SevenNet-0 (machine-learned potential) gives YNi4Ga2Al (R-3m) an elastic stiffness coefficient c44 of 25.47 GPa, a ν_VRH of 0.393, a polycrystalline longitudinal sound velocity of 4.628 km s⁻¹, a v_t (polycrystal) of 1.943 km s⁻¹ and a Debye characteristic temperature from elastic data of 267.9 K. DFT-HSE06 predicts that Hf2OBr5 (I4/mmm) has a density of states N(E) averaged over approximately E_F ± 0.2 eV of 0.264 states/eV per atom. DFT-PBEsol gives MnCr5 (Cmmm) a mass density of 7.894 g/cm^3, an average nearest-neighbor distance of 2.423 Å, an a of 3.965 Å, a cell length b of 11.92 Å, a unit-cell parameter c of 2.804 Å and an average distance from the Mn site to its 8 nearest neighbors of 2.432 Å. r2SCAN+SOC gives FeAlGe (I4mm) a net spin moment of 0.33 μB per atom.